{"compound": "Ti2MnNiLa4O12", "space_group": "P-1, no. 2", "method": "r2SCAN+U", "E_form [eV/atom]": -3.32}
{"compound": "antiperovskite PbSr3O", "space_group": "Pm-3m, no. 221", "system": "(100) facet", "method": "r2SCAN", "surface energy γ [J m⁻²]": 0.83}
{"compound": "zircon-type thorium silicate", "method": "DD-r2SCANH with spin-orbit coupling", "theoretical E_gap [eV]": 8.42}
{"compound": "Be4Ti", "space_group": "I4/mmm, no. 139", "system": "(112) facet", "method": "r2SCAN", "surface energy γ [J m⁻²]": 2.32}
{"compound": "WTiSi", "space_group": "Pnma, no. 62", "method": "r2SCAN", "E_form [eV/atom]": -0.57}
{"compound": "Ti2Fe5Li4O12", "space_group": "P2_1, no. 4", "method": "r2SCAN+U", "maximum on-site magnetic moment [μ_B]": 3.95, "saturation magnetisation μ_0M_s [T]": 0.00, "magnetic energy difference ΔE = E_other − EFM (lowest-energy other order) [meV per magnetic atom]": -39}
{"compound": "ReIn36Te18Se17", "space_group": "P3m1, no. 156", "method": "HSE06", "theoretical E_gap [eV]": 0.87}
{"compound": "VS3", "space_group": "P2_1/m, no. 11", "system": "scheme: MBD-FI, parts: layers", "method": "HSE06+MBD-FI (on r2SCAN+rVV10's structures)", "exfoliation energy at the HSE06+MBD-FI level [meV Å⁻²]": 17.9}